Compound & Space group & System & Method & Remark & Result \\
\hline
SnZr₂ & P4/nmm & Sb_Sn center, on 1 of 8 sublattice sites & PBEsol & - & density of states within about 0.4 eV of the Fermi level 0.763 states/eV per atom \\
Ga₄N₂PAs & Pm & Mg_Ga center (site 1 of 4), on 1 of 16 sublattice sites & HSE06 & doubtful: it includes the strain energy of another functional's geometry & substitution energy 0.40 eV \\
B2 TcV(110) & - & 8.5 Å thick & r2SCAN+SOC & - & density of states within about 0.2 eV of the Fermi level 0.822 states/eV per atom \\
NiPtTi₂Si₂ & R3m & V_Si× center (4-fold site), 24-atom supercell, referenced to the pure elements & PET-OMAD-S (machine-learned potential) & - & defect formation energy 4.05 eV \\
Co₂MnSi & P4/mmm & Sb_Si center, on 1 of 8 sublattice sites & MACE-MPA-0 (machine-learned potential) & - & substitution energy 1.83 eV \\
Cd2SnSiP4 & I-4 & (100) surface, 8.6 Å film & PBEsol & - & computed band gap 0.88 eV \\
Rh₃MnZr₄ & P4/mmm & - & LDA & - & density of states within about 0.4 eV of the Fermi level 0.808 states/eV per atom \\
Bi2PoSe2 & R3m & - & optB86b-vdW & doubtful: it includes the strain energy of another functional's geometry & energy of formation -0.32 eV per atom \\
Ba2Pt3 & - & (110) film, about 7 Å thick, with Ni for the outermost Pt & PBEsol & - & work function 2.84 eV \\
Ru₇Zr₄Si₆ & Im-3m & Si_Ru× center (12-fold site), 34-atom supercell, referenced to the pure elements & r2SCAN+D3(BJ) & - & defect formation energy -0.64 eV \\
TaRh4Al5 & P4/mmm & (110) surface, 8.3 Å film & optB88-vdW & - & density of states within about 0.2 eV of the Fermi level 0.485 states/eV per atom \\
Co₂RuTa & I4/mmm & - & vdW-DF-cx & - & density of states within about 0.4 eV of the Fermi level 1.085 states/eV per atom \\
ZnAu₅Sr(100) & I-4m2 & 10.7 Å thick & PBEsol & - & work function 4.58 eV \\
RhLaSb₂(100) & P4/nmm & 13.1 Å thick & rev-vdW-DF2 & - & work function 3.85 eV \\
Ag₃Au₂Pd₂ & C2/m & - & r2SCAN & - & density of states within about 0.2 eV of the Fermi level 0.287 states/eV per atom \\
PdAu4Ag3 & I4/mmm & (100) surface, 4.0 Å film & HSE12s & - & computed band gap 0.00 eV \\
Hf2Te3 & R-3 & - & PBEsol & - & density of states within about 0.2 eV of the Fermi level 0.424 states/eV per atom \\
RuHfSc₄(110) & P4/mmm & 4.5 Å thick & PBEsol & - & work function 3.47 eV \\
glaserite-type V₂YbK₃O₈ & - & Vac_K× center (20-fold site), 28 atoms/cell & PBEsol & doubtful; 4f levels left out; 4f moments left out & largest spin moment on one atom 0.311 μB \\
Ti6InBi & Amm2 & neutral Bi vacancy, 32-atom cell, from the pure elements & SCAN & doubtful: it includes the strain energy of another functional's geometry & defect formation energy 3.88 eV \\
SnPb₄S₅(100) & I4/m & 18.6 Å thick & HSE06 & doubtful: the cells may differ in a second way, such as a distortion that only some of them made, so their differences needn't come from the stated change & computed smallest direct gap 1.469 eV \\
GaSiGe₂C₃N & Pm & - & PBEsol & - & volume 11.4 Å³ per atom \\
calcium diiodide & R-3m & S_I center, on 1 of 24 sublattice sites & BEEF-vdW & - & net spin moment of the cell 1.002 μB \\
In₂Rh₃Mg & P4/mmm & - & PET-MAD-S 1.6 (machine-learned potential) & - & elastic constant C44 82.04 GPa; Poisson's ratio (Hill average) 0.263; longitudinal speed of sound in a polycrystal 4.877 km/s; transverse speed of sound in a polycrystal 2.766 km/s; elastic Debye temperature 364.3 K \\